compound & space group & system & functional & remark & result & expt. \\
\hline
In$_3$AgAu$_6$ & P2$_1$/m, no. 11 & (100) surface plane, 8.2 Å slab & r²SCAN+SOC & - & density of states within about 0.2 eV of the Fermi energy 0.281 states/eV per atom & - \\
In$_4$N$_2$PAs & P3m1, no. 156 & Te at the P position, site fraction 1/4 & SOGGA11 & doubtful: it includes the strain energy of another functional's geometry & substitution energy E$_{sub}$ 0.52 eV & - \\
Fe3Pt4Ni2 & C2/m & - & r²SCAN+rVV10 & doubtful: it includes the strain energy of another functional's geometry & E$_f$ -0.26 eV atom⁻¹ & - \\
Cu$_2$SiSSe$_2$ & Cmc2$_1$, no. 36 & (100) surface plane, 5.7 Å slab & LDA & doubtful: it includes the strain energy of another functional's geometry & γ$_{surf}$ 0.39 J m⁻² & - \\
GaInO$_3$ II & - & - & optPBE-vdW & - & E$_f$ -1.89 eV atom⁻¹ & - \\
TaRu3Ge2 & P4/mmm & - & r2SCAN & - & E$_f$ -0.28 eV atom⁻¹ & - \\
Ra2MgSb2 & Ibam & Sn substituting for Sb, 1 in 12 & HSE06 & - & theoretical maximum gap around the Fermi energy 0.517 eV; theoretical gap between the highest occupied and lowest unoccupied levels 0.517 eV; total magnetic moment per cell 1 μ_B; maximum site-projected spin moment 0.281 μ_B & - \\
Ti$_4$C$_2$AsP & P$\bar{6}$m2, no. 187 & - & AM05 & - & density of states within about 0.4 eV of the Fermi energy 0.538 states/eV per atom & - \\
C40 CrSi2 & P6222 & Cu substituting for Si, 1 in 18 & TM & doubtful: the moment doesn't fit the electron count, so bands are partly filled on this k-mesh & total magnetic moment per cell 2.554 μ_B; maximum site-projected spin moment 0.473 μ_B & - \\
platinum silicide & I4/mcm, no. 140 & (100) surface plane, 8.2 Å slab & PBEsol & - & workfunction 4.67 eV & PtSi (Pnma): work function 4.97 eV \\
potassium hexachloromanganate(IV) & Fm$\bar{3}$m, no. 225 & - & r2SCAN & - & net magnetic moment μ 0.33 μ_B/atom & - \\
Ca2TiO4 & Fddd & neutral Xe interstitial, 28-atom cell, from the pure elements & LDA & doubtful: it includes the strain energy of another functional's geometry & E$_f$ 3.19 eV & - \\
RhIr & Pmmn, no. 59 & (010) surface plane, 11.4 Å slab & LDA & - & γ$_{surf}$ 3.53 J m⁻² & - \\
Ti2Pd2GaBi & I-42d & (110) surface, 4.3 Å film & HSE03 & - & ionization potential (IP) 4.29 eV & - \\
ordered Sc$_2$AsSe$_{0.5}$S$_{0.5}$ & P2/m, no. 10 & Br at the S position, site fraction 1/4 & PBEsol & - & density of states within about 0.4 eV of the Fermi energy 0.421 states/eV per atom & - \\
Ti2Sn3Se10 & C2/m & sheet, 1 layer & rVV10 & - & workfunction 5.93 eV & - \\
BiTlNa$_2$I$_6$ & R3, no. 146 & neutral Tl antisite on the Na site (site 2 of 2), relative to the pure elements, supercell of 30 atoms & PBEsol & - & E$_f$ 1.37 eV & - \\
CoCr$_2$B$_2$ & P4/mbm, no. 127 & - & r2SCAN & - & density of states within about 0.2 eV of the Fermi energy 0.505 states/eV per atom; degree of spin polarisation around E$_F$ 44.92 %; maximum site-projected spin moment 1.731 μ_B & - \\
NbW4Mo & Amm2 & Hf substituting for Nb, 1 in 6 & PBEsol & - & density of states within about 0.4 eV of the Fermi energy 0.439 states/eV per atom & - \\
CoSi$_{31}$ & P1, no. 1 & long dopant–dopant distance & PBEsol & - & theoretical gap between the highest occupied and lowest unoccupied levels 0.000 eV & - \\
Ni$_2$NpGe$_2$ & I4/mmm, no. 139 & (100) surface plane, 8.0 Å slab & PBEsol & not the ground state & γ$_{surf}$ 1.68 J m⁻² & - \\
Tl$_2$HSBr & P2$_1$/m, no. 11 & (100) surface plane, 18.0 Å slab & LDA & - & electron affinity χ 3.34 eV & - \\
YRS & I4/mmm, no. 139 & Fe at the Rh position, site fraction 1/10 & HSE06 & - & substitution energy E$_{sub}$ 2.83 eV & - \\
CdAg$_2$SiSSe$_3$ & Cm, no. 8 & (010) surface plane, 8.2 Å slab & PBEsol & - & electron affinity χ 4.42 eV & - \\